## tetragonal NiCu$_{3}$Ca$_{2}$As$_{4}$ (P$\bar{4}$m2)
r2SCAN results
density of states within about 0.4 eV of the Fermi level: 0.405 states/eV per atom